Pb2Sn4Zn2SeS7 (P1) / PBEsol / volume: 24.2 Å³ per atom
Ge5S2Se2Te (R3m) / HSE06 / volume: 23.1 Å³ per atom
Ti12C3ON2 (Cmm2, no. 35) / MACE-MPA-0 (machine-learned potential) / volume: 12.6 Å³ per atom
BaGa2O4 (Fd-3m) / MS-B86bl / volume: 13.7 Å³ per atom
InMnCsCl6 (P312, no. 149) / PET-OMat-S (machine-learned potential) / volume: 33.7 Å³ per atom
AlIn2ScN4 (I-4, no. 82) / PBEsol / volume: 13.7 Å³ per atom
Cu2SiS3 (Cmc21, no. 36) / PBEsol / volume: 17.1 Å³ per atom
CdSbO3 (R3) / PBEsol / volume: 13.5 Å³ per atom
MgCd3HgSeTe4 (P1) / r2SCAN / volume: 33.5 Å³ per atom
Rh3Ru4Ti (Pmm2) / PBEsol / volume: 13.6 Å³ per atom
Zn4La4Si3Ge (C2, no. 5) / r2SCAN / volume: 22.5 Å³ per atom
Ti2CuH2 (I4/mmm) / r2SCAN+rVV10 / volume: 9.9 Å³ per atom
Al7Au2Sr3 (R-3m, no. 166) / PET-OMat-S (machine-learned potential) / volume: 22.0 Å³ per atom
TlLa5SeS3 (Cm, no. 8) / SOGGA / volume: 26.5 Å³ per atom
AuIr2Y3Mg3 (P-62m, no. 189) / MACE-MPA-0 (machine-learned potential) / volume: 21.3 Å³ per atom
In4AuCu (I422, no. 97) / r2SCAN / volume: 20.9 Å³ per atom